First-principles data

At the r2SCAN level, Mn₂NiS₄(110) [No. 74] (remark: on the NiMnS4 side of (110), C next to Mn, H to S) shows a DFT-r2SCAN energy of side-by-side CH₄ dissociation products of 1.24 eV.
At the r2SCAN level, Ga₄Ti₃(113̄) [No. 10] (remark: on (11−3), C next to Ti, H to Ga and Ti) shows a DFT-r2SCAN energy of side-by-side CH₄ dissociation products of -0.03 eV.
According to r2SCAN, Sc₂Y₃Ge₃(0001) [No. 193] (remark: on (0001), nearest to Sc) has a DFT-r2SCAN energy of side-by-side CH₄ dissociation products of -1.12 eV.
According to r2SCAN, the (101) surface of ScRhGe [Pnma] (remark: on (101), next to Rh and Sc) has a DFT-r2SCAN energy of side-by-side CH₄ dissociation products of -0.25 eV.
At the r2SCAN level, Zn₄Te₃Se(102) [No. 121] (remark: on (102), C next to Zn, H to Te) shows a DFT-r2SCAN energy of side-by-side CH₄ dissociation products of 1.73 eV.
According to r2SCAN, Al₂AgPr(011̄2) [No. 166] (remark: on (01−12), nearest to Al and Pr) has a DFT-r2SCAN energy of side-by-side CH₄ dissociation products of 0.71 eV.
At the r2SCAN level, the (210) surface of YPtZn [Pnma] (remark: on (210), next to Pt and Y) shows a DFT-r2SCAN energy of side-by-side CH₄ dissociation products of 0.22 eV.
According to r2SCAN, a (111) slab of ScGe₂ (scandium digermanide) [No. 63] (remark: on (111), C next to Ge and Sc, H to Ge) has a DFT-r2SCAN energy of side-by-side CH₄ dissociation products of 0.90 eV.
According to r2SCAN, CdCu₂GeSe₃S(010) [No. 8] (remark: on (010), C next to Cd and Cu, H to Se) has a DFT-r2SCAN energy of side-by-side CH₄ dissociation products of 1.00 eV.
At the r2SCAN level, Al₁₆Os₇Sc₆(100) [No. 225] (remark: on the second side of (100), next to Os and Sc) shows a DFT-r2SCAN energy of side-by-side CH₄ dissociation products of -0.43 eV.
According to r2SCAN, MnCs₂Te₂(010) [No. 72] (remark: on (010), C next to Cs, H to Te) has a DFT-r2SCAN energy of side-by-side CH₄ dissociation products of 3.25 eV.
According to r2SCAN, the (001) surface of Sc3Ga2Ge3 [Cmcm] (remark: on (001), nearest to Ge and Sc) has a DFT-r2SCAN energy of side-by-side CH₄ dissociation products of 1.20 eV.
According to r2SCAN, Chevrel phase Mo₆CaS₈(112̄0) (remark: on (11−20), C next to Mo, H to S) has a DFT-r2SCAN energy of side-by-side CH₄ dissociation products of 1.15 eV.
At the r2SCAN level, Zn₃RhMg₂(101̄1) [No. 166] (remark: on (10−11), C next to Zn, H to Rh) shows a DFT-r2SCAN energy of side-by-side CH₄ dissociation products of -0.34 eV.
According to r2SCAN, pyrochlore neodymium ruthenate(110) (remark: on (110), C next to Ru, H to O) has a DFT-r2SCAN energy of side-by-side CH₄ dissociation products of -0.86 eV.
According to r2SCAN, CdCu₂SiSe₄(001) [No. 121] (remark: on (001), C next to Cu, H to Cu and Se) has a DFT-r2SCAN energy of side-by-side CH₄ dissociation products of 2.02 eV.
According to r2SCAN, Al₂Cu₄Sr(100) [No. 140] (remark: on (100), C next to Al and Sr, H to Cu and Sr) has a DFT-r2SCAN energy of side-by-side CH₄ dissociation products of -0.45 eV.
At the r2SCAN level, CsCl-type RhGd(110) (remark: on (110), next to Gd and Rh) shows a DFT-r2SCAN energy of side-by-side CH₄ dissociation products of -0.86 eV.
According to r2SCAN, Cd₅TeS₄(100) [No. 119] (remark: on (100), C next to Cd, H to S) has a DFT-r2SCAN energy of side-by-side CH₄ dissociation products of 1.44 eV.
According to r2SCAN, Ga₂AuPr(0001) [No. 166] (remark: on (0001), nearest to Au and Pr) has a DFT-r2SCAN energy of side-by-side CH₄ dissociation products of 0.30 eV.
According to r2SCAN, Ir₂BaSi₂(110) [No. 14] (remark: on (110), C next to Ba and Ir, H to Ir) has a DFT-r2SCAN energy of side-by-side CH₄ dissociation products of -0.16 eV.
According to r2SCAN, Ni₃Ta₂(110) [No. 129] (remark: on (110), next to Ta) has a DFT-r2SCAN energy of side-by-side CH₄ dissociation products of -1.14 eV.
At the r2SCAN level, Tc₂WSc(110) [No. 225] (remark: on (110), C next to Sc, Tc and W, H to Sc and Tc) shows a DFT-r2SCAN energy of side-by-side CH₄ dissociation products of -1.07 eV.
According to r2SCAN, a (110) slab of AlSb (aluminum antimonide) [No. 216] (remark: on (110), nearest to Al and Sb) has a DFT-r2SCAN energy of side-by-side CH₄ dissociation products of 0.56 eV.
At the r2SCAN level, Ni₂Mn(113) [No. 123] (remark: on (113), next to Mn and Ni) shows a DFT-r2SCAN energy of side-by-side CH₄ dissociation products of -0.06 eV.
At the r2SCAN level, Sn₂Ni₃Y(101̄0) [No. 189] (remark: on (10−10), C next to Sn and Y, H to Ni and Y) shows a DFT-r2SCAN energy of side-by-side CH₄ dissociation products of 0.20 eV.
According to r2SCAN, the (110) surface of chalcopyrite AgInSe2 [I-42d] (remark: on (110), nearest to In and Se) has a DFT-r2SCAN energy of side-by-side CH₄ dissociation products of 1.39 eV.
At the r2SCAN level, IrMoTa₂(100) [No. 131] (remark: on the Ta side of (100), C next to Ta, H to Ir) shows a DFT-r2SCAN energy of side-by-side CH₄ dissociation products of -0.61 eV.
According to r2SCAN, the (0001) surface of PrCuAl2 [R-3m] (remark: on (0001), C next to Pr, H to Cu and Pr) has a DFT-r2SCAN energy of side-by-side CH₄ dissociation products of 0.09 eV.
At the r2SCAN level, the (011) surface of Sc2CoCuSn2 [Pmc21] (remark: on the Sc2Sn side of (011), C next to Sc, H to Co and Sc) shows a DFT-r2SCAN energy of side-by-side CH₄ dissociation products of -0.05 eV.
At the r2SCAN level, Au₃Nd₃Sb₄(110) [No. 220] (remark: on (110), nearest to Au and Sb) shows a DFT-r2SCAN energy of side-by-side CH₄ dissociation products of 0.54 eV.
At the r2SCAN level, Al₄Co₂Mn(0001) [No. 166] (remark: on (0001), C next to Al, H to Co) shows a DFT-r2SCAN energy of side-by-side CH₄ dissociation products of -0.62 eV.